PdSe2(111) surface (Pa-3, #205), 7.3 Å film by DFT-PBE -> mean distance to the closest neighbouring atom 2.516 Å, film thickness measured between the outermost atomic centers 5.689 Å, shortest interatomic distance 2.492 Å